First-principles data

## cubic potassium cadmium fluoride [Pm3̄m], negative charge carriers (e⁻)
HSE06 + spin-orbit coupling results
highest power factor over relaxation time (300 K): 2.9 ×10¹⁰ W/(m K² s)
highest power factor over relaxation time (600 K): 8.1 ×10¹⁰ W/(m K² s)
highest power factor over relaxation time (900 K): 15 ×10¹⁰ W/(m K² s)

## Zr2Pd2InBi [I-42d], at 300 K
r²SCAN results
cubic forces at classical thermal displacements percent of harmonic: 15
four phonon percent of heat carrying phonons scattering: 3
tunnelling percent of conductivity: 2